Crystal; Symmetry; Functional; Remark; Result
Hf2N2S(0001) (P-3m1)/CaZn2P2(0001) (P-3m1) heterojunction; -; r2SCAN+rVV10 with HSE06 band edges; -; "valence-band offset (Hf2N2S minus CaZn2P2) -0.934 eV; conduction-band offset (Hf2N2S minus CaZn2P2) -0.681 eV"
AgCd2GaS4(100) (Pmn2_1) with a ZrN(100) (Fm-3m) overlayer; -; r2SCAN+rVV10; this method failed a lab check: work of separation; interfacial work of separation 1.31 J m-2
P63mc PbI2(0001) [4H polytype] on P63/mmc MoS2(0001); -; r2SCAN+rVV10; -; "interfacial work of separation 0.207 J m-2; shortest nearest-neighbor distance across the interface 3.68 angstrom; dipole-induced potential shift at the interface -0.0712 eV"
I4/mmm TiGa3(101) on Fd-3m ZnAl2S4(111); -; r2SCAN+rVV10 with HSE06 band edges; this method failed a lab check: a barrier's change between two metals on one substrate; "electron injection barrier 1.20 eV; hole injection barrier 2.21 eV"
CoAsS(010) (Pca2_1)/WSe2(0001) (P6_3/mmc) heterojunction; -; r2SCAN+rVV10 with HSE06 band edges; -; "valence-band offset (CoAsS minus WSe2) -0.857 eV; conduction-band offset (CoAsS minus WSe2) -0.488 eV"
LaRh(010) (Cmcm) on CdS(110) (F-43m); -; r2SCAN+rVV10 with HSE06 band edges; this method failed a lab check: a barrier's change between two metals on one substrate; "electron injection barrier 0.520 eV; hole injection barrier 1.59 eV"
TiAl(101) on Hf-terminated SrHfO3(101); -; r2SCAN+rVV10; -; interfacial spacing d 1.44 angstrom
antimonene/SnS2 van der Waals heterostructure; -; r2SCAN+rVV10 with HSE06 band edges; "unreliable, as it has next to no gap; this method failed a lab check: barrier for holes"; valence-band offset (SnS2 minus antimonene) -2.43 eV
Pm-3m ScAl3(111) on P-3m1 CaMg2As2(0001); -; r2SCAN+rVV10; this method failed a lab check: work of separation; interfacial work of separation 0.987 J m-2
La(111) on CaF2(111); -; r2SCAN+rVV10 with HSE06 band edges; -; electron injection barrier 2.01 eV
AgInTe2(001) (I-42d) with a TiO2(100) (P4_2/mnm) overlayer; -; r2SCAN+rVV10; -; "interfacial work of separation 0.323 J m-2; shortest nearest-neighbor distance across the interface 2.17 angstrom; dipole-induced potential shift at the interface -0.144 eV"
CoGa(110) (Pm-3m) on CaS(100) (Fm-3m); -; r2SCAN+rVV10 with HSE06 band edges; this method failed a lab check: a barrier's change between two metals on one substrate; "electron injection barrier 0.744 eV; hole injection barrier 2.65 eV"
Lu2Se; No. 194; r²SCAN; -; "density 9.28 g/cm³; E_compound − E_competing phases 31 meV per atom; energy of cohesion 4.90 eV/atom; DOS at the Fermi level 0.62 per eV per atom"
I41/amd Mg2NF(001) on Fd-3m Ge(110), fit 3; -; r2SCAN+rVV10; -; "interfacial work of separation 0.785 J m-2; shortest nearest-neighbor distance across the interface 2.04 angstrom; dipole-induced potential shift at the interface -2.00 eV"
Cd2SeTe(110) with a NiSi2 overlayer; -; r2SCAN with HSE06 band edges; "this method failed a lab check: a barrier's change between two contacts on one III–V crystal; this method failed a lab check: a barrier's change between two nitrides or other such compounds on Si or Ge"; "electron injection barrier 0.0742 eV; hole injection barrier 1.02 eV"
A15 AlMo3; No. 223; r²SCAN; -; total magnetic moment per atom 0.00 μB per atom
Mg2Si(110) (Fm-3m) with a MgO(100) (Fm-3m) overlayer; -; r2SCAN+rVV10; -; "interfacial work of separation 0.505 J m-2; shortest nearest-neighbor distance across the interface 2.08 angstrom; dipole-induced potential shift at the interface -1.32 eV"
MgTi2O5(001) (Cmcm) with a Sr2ZnN2(001) (I4/mmm) overlayer; -; r2SCAN+rVV10; -; "interfacial work of separation 1.38 J m-2; shortest nearest-neighbor distance across the interface 1.86 angstrom; dipole-induced potential shift at the interface -2.73 eV"
R-3 SbI3(10-11) on P42/mnm SnO2(110); -; r2SCAN+rVV10; -; "interfacial work of separation 0.706 J m-2; shortest nearest-neighbor distance across the interface 2.00 angstrom; dipole-induced potential shift at the interface -0.737 eV"
MoP(10-10) (P-6m2) on Ca2V2O7(101) (P-1); -; r2SCAN+rVV10 with HSE06 band edges; this method failed a lab check: a barrier's change between two metals on one substrate; "electron injection barrier 0.771 eV; hole injection barrier 3.74 eV"
FeS2(100) (Pa-3) with a CuTe(001) (Pmmn) overlayer; -; r2SCAN+rVV10; -; "shortest nearest-neighbor distance across the interface 3.32 angstrom; dipole-induced potential shift at the interface -0.296 eV"
AlGaAs2(100) (P-4m2) [zincblende (110)]/Sb2Se3(100) (Pnma) heterojunction; -; r2SCAN+rVV10 with HSE06 band edges; -; "valence-band offset (AlGaAs2 minus Sb2Se3) 0.162 eV; conduction-band offset (AlGaAs2 minus Sb2Se3) 0.571 eV"
CoAsS(100) (Pca2_1) with a Cu(100) (Fm-3m) overlayer, fit 4; -; r2SCAN+rVV10; this method failed a lab check: work of separation; interfacial work of separation 2.04 J m-2
Sb2Te3(0001) (R-3m) with a ZnTe(111)A (F-43m) overlayer, fit 2; -; r2SCAN+rVV10; -; "interfacial work of separation 0.368 J m-2; shortest nearest-neighbor distance across the interface 2.95 angstrom; dipole-induced potential shift at the interface 0.343 eV"
GaP(110) (F-43m)/HfSe3(001) (P2_1/m) heterojunction; -; r2SCAN+rVV10 with HSE06 band edges; -; "valence-band offset (GaP minus HfSe3) 0.576 eV; conduction-band offset (GaP minus HfSe3) 1.96 eV"
InP(110) with a PtGa2 overlayer; -; r2SCAN with HSE06 band edges; "this method failed a lab check: a barrier's change between two contacts on one III–V crystal; this method failed a lab check: a barrier's change between two nitrides or other such compounds on Si or Ge"; "electron injection barrier 0.336 eV; hole injection barrier 1.00 eV"
Os(10-10)–1L WS2 interface; -; r2SCAN+rVV10; -; "unrelaxed work of adhesion 1.64 J m-2; height of the monolayer above the substrate surface 2.28 angstrom; work function Φ of the contact 5.20 eV; change in vacuum level upon adsorption of the 2D material -0.525 eV"
PrNbO4(010) (C2/c)/Ta3N5(110) (Cmcm) heterojunction; -; r2SCAN+rVV10 with HSE06 band edges; 4f levels left out; "valence-band offset (PrNbO4 minus Ta3N5) -2.57 eV; conduction-band offset (PrNbO4 minus Ta3N5) 0.432 eV"
MoSi2(101) (I4/mmm) with a Ti3Al(10-10) (P6_3/mmc) overlayer; -; r2SCAN+rVV10; -; "interfacial work of separation 4.09 J m-2; shortest nearest-neighbor distance across the interface 2.43 angstrom; contact potential Vc -1.45 eV"
La2SiO5(10-1) (P2_1/c) with a Si(100) (Fd-3m) overlayer; -; r2SCAN+rVV10; -; "interfacial work of separation 1.09 J m-2; shortest nearest-neighbor distance across the interface 1.72 angstrom; dipole-induced potential shift at the interface 1.71 eV"
P63/mmc Zr(0001) on P31c Si3N4(10-10); -; r2SCAN+rVV10 with HSE06 band edges; this method failed a lab check: a barrier's change between two metals on one substrate; "electron injection barrier 3.73 eV; hole injection barrier 2.41 eV"
Im-3m Ta(110) on I-42d ZnSiAs2(101); -; r2SCAN+rVV10; this method failed a lab check: work of separation; interfacial work of separation 2.76 J m-2